Simulation summary

* monoclinic RbEu2O4B in C2/c: PBE density 6.03 g/cm³, energy above competing phases 116 meV/atom, cohesive energy 5.34 eV/atom
* cubic PtFeSb in F-43m: PBE density 10.46 g/cm³, energy above competing phases 213 meV/atom, cohesive energy 4.48 eV/atom
* trigonal CrFeS2 in P-3m1: r²SCAN density 4.75 g/cm³, energy above competing phases 103 meV/atom, cohesive energy 4.22 eV/atom, states at Fermi level 0.31 per eV per atom
* trigonal InSrC6Se2 in P3: r²SCAN+rVV10 density 3.96 g/cm³, energy above competing phases 54 meV/atom, cohesive energy 6.18 eV/atom, states at Fermi level 0.01 per eV per atom
* trigonal FeNa4O2F3 in P-3m1: r²SCAN+U density 3.48 g/cm³, energy above competing phases 22 meV/atom
* orthorhombic tungstic oxide in Ibam: r²SCAN+rVV10 density 7.15 g/cm³, energy above competing phases 10 meV/atom, cohesive energy 6.56 eV/atom [experiment: WO3 (P21/c): cohesive energy = 2439.8 kJ/mol (atomisation enthalpy at 298 K); WO3 (monoclinic, P21/c): density = 7.2 g/cm³]
* hexagonal Pb2CdSr6 in P-62m: r²SCAN density 4.86 g/cm³, energy above competing phases 76 meV/atom, cohesive energy 2.42 eV/atom
* S3Cl in C2/m: r²SCAN+D4 density 2.05 g/cm³, energy above competing phases 116 meV/atom